According to PBEsol, Ca2H4Pd (space group I4/mmm) has a conduction-band effective mass of 0.20 m_e.